DFT results

Q: What does HSE06 give for a vanadium atom occupying a Si lattice site adjacent to a Cl atom occupying a C lattice site in 4H-silicon carbide (P6_3mc) (4H polytype, charge +2, spin 1, on the quasi-cubic site of C and the quasi-cubic site of Si, about C3v symmetry, nucleus: Si with 4 C at 1.89 to 1.96 Å, 4.37 Å from the atom with the most spin) (remark: the isotropic part lacks core polarization)?
A: The smallest-magnitude principal value of the ²⁹Si hyperfine tensor is 2.08 MHz, the intermediate-magnitude principal value of the ²⁹Si hyperfine tensor is 2.08 MHz and the largest-magnitude principal value of the ²⁹Si hyperfine tensor is 2.86 MHz.